Crystal	Symmetry	Theory	Modulus of elasticity in shear [GPa]	Young's modulus of elasticity [GPa]	Poisson's ratio σ	Density ρ [g/cm^3]	Bulk modulus [GPa]	A_U	experiment
InIrLa2	Cmcm	DFT (r2SCAN)	22.5	59.5	0.32	8.35	55.6	0.13	-
Y6CaTe8	Fm-3m	r2SCAN+rVV10	33.3	83.8	0.26	5.74	57.9	1.8	-
Ni2Sr2GeN	Immm	DFT (r2SCAN)	39.0	100	0.29	5.48	73.3	1.3	-
C10H10N8Ni	P-1	r2SCAN+rVV10	4.8	12.8	0.33	1.68	11.5	3.6	-
Mn2BaGe2	I4/mmm	DFT (r2SCAN)	46.3	109	0.18	5.94	57.1	0.30	-
NaCl-type DyS	-	DFT (r2SCAN)	49.0	127	0.30	7.75	106	3.5	-
BaPt2Ga5	Immm	DFT (r2SCAN)	41.6	105	0.26	9.13	71.0	0.19	-
CdBaAsF	P4/nmm	DFT (r2SCAN)	27.5	69.6	0.27	6.08	48.5	0.49	-
BeLi2SiTe4	I-4	r2SCAN+rVV10	15.9	41.4	0.30	4.30	34.6	1.3	-
Au5Ta	P-62m	DFT (r2SCAN)	47.5	131	0.38	18.6	180	0.71	-
RbClO4	Pnma	DFT (r2SCAN)	7.0	18.6	0.33	3.07	18.5	1.7	density = 3.01 g/cm³, bulk modulus = 17.1 GPa
Yb2KCsP2	P4mm	r2SCAN+rVV10	9.8	26.0	0.33	5.04	25.8	3.6	-